First-principles data

bare Pt(111), one impact of a neutral 6.8 eV Xe atom, incident at 30° from the normal, on a line that passes 1.38 Å from Pt at the top and 1.69 Å from Pt at the top, slab at 0 K by r2SCAN molecular dynamics (remark: not checked against measurements; one trajectory, not a mean) -> reflected Xe kinetic energy 2.52 eV, percentage of initial kinetic energy retained by the reflected xenon 37.0 %, polar emission angle of reflected xenon, measured from the target normal 49 deg, lab-frame scattering angle of reflected Xe w.r.t. its incident direction 101 deg